Calculated properties

r2SCAN+rVV10 run on Ag1 P1 Rb2 S4 (space group P-1, #2) finished: 45 component of the elastic stiffness tensor in Voigt notation = 1.3 GPa, 46 component of the elastic stiffness tensor in Voigt notation = -1.6 GPa, 56 component of the elastic stiffness tensor in Voigt notation = 0.4 GPa